Calculated properties

* Cu₂O₄W in P1̄: DFT (r2SCAN) cohesive energy with spin-orbit coupling 5.30 eV/atom
* hexagonal tungstia in P6/mmm: DFT (r2SCAN) cohesive energy with spin-orbit coupling 6.28 eV/atom; vs experiment: WO3 (P21/c): cohesive energy = 2439.8 kJ/mol (enthalpy of atomisation at 298.15 K)